First-principles data

1. NaNbS₂ [P6₃/mmc, No. 194]: PBE crystal density 4.135 g/cm3, mean nearest-neighbor separation 2.589 Å, lattice parameter a 3.420 Å, length of lattice vector c 14.27 Å, mean S-site bond distance (CN = 3) 2.512 Å [measured: a = 3.336, c = 14.52 Å]